Task: estimate the LDA on PBEsol geometries result for randomly placed Al atoms on Ni sites in Ni3Al (space group Pm-3m) (2.9 per 100 lattice sites, or 4% of the Ni sites, begun with parallel moments) (remark: any ferromagnetism of this host is weak, and may not be real).
Answer: mean absolute local magnetic moment 0.03 Bohr magnetons and largest absolute magnetic moment on any atom 0.11 Bohr magnetons

Q: What does LDA on PBEsol geometries give for vacancies created by randomly removing Al atoms in Ni5Al3 (space group Cmmm, no. 65) (17% Al-site defects, equivalent to 6.2 in every 100 lattice sites, spins initialized ferromagnetically)?
A: The mean absolute local magnetic moment is 0.00 Bohr magnetons and the largest absolute magnetic moment on any atom is 0.00 Bohr magnetons.